At the DFT (r2SCAN) level, the (001) SrAgVO4 surface [No. 11] (top layer O, then Ag and V, from the bulk band edges) shows an E_vac − E_VBM of 6.74 eV. At the hybrid DFT (HSE06) level, the (001) CuInSnSe4 surface [No. 82] (top layer Sn, then 2 Se, from the bulk band edges) shows an E_vac − E_VBM of 5.03 eV. At the hybrid DFT (HSE06) level, the (001) surface of Cu2In2Se3S [C2] (ending in Se over In, from the bulk band edges) shows an E_vac − E_VBM of 5.67 eV. At the hybrid DFT (HSE06) level, the (110) Zn4O3S surface [No. 121] (top layer Zn, then 2 O, from the bulk band edges) shows an E_vac − E_VBM of 6.34 eV. At the r2SCAN+U level, the (001) surface of Cs2Ni(NO3)4 [P-1] (ending in CsO over O, from the bulk band edges) shows an E_vac − E_VBM of 5.89 eV. At the DFT (r2SCAN) level, a (001)-oriented surface of Li2Sn(OH)6 (lithium hexahydroxostannate) [No. 14] (top layer H, then O, from the bulk band edges) shows an E_vac − E_VBM of 6.58 eV. At the hybrid DFT (HSE06) level, a (20-1)-oriented surface of Ag2CrO2(PO4) [No. 12] (top layer 2 Ag, then O, from the bulk band edges) shows an E_vac − E_VBM of 7.46 eV. According to hybrid DFT (HSE06), the (100) GeF3 surface [No. 225] (top layer F, then Ge2F4, from the bulk band edges) has an E_vac − E_VBM of 9.08 eV. According to hybrid DFT (HSE06), a (001)-oriented surface of euclase (BeAlSiO4(OH)) (top layer H, then O, from the bulk band edges) has an E_vac − E_VBM of 8.89 eV. According to hybrid DFT (HSE06), the (001) RhSiTe surface [No. 14] (top layer Te, then Si, from the bulk band edges) has an E_vac − E_VBM of 5.30 eV. According to DFT (r2SCAN), the (001) surface of Sr3MoO6 [P21/c] (ending in O over 2 Sr, from the bulk band edges) has an E_vac − E_VBM of 4.69 eV. According to hybrid DFT (HSE06), the (011) BaZn2O3 surface [No. 71] (top layer a half layer of Ba, then O, from the bulk band edges) has an E_vac − E_VBM of 3.79 eV.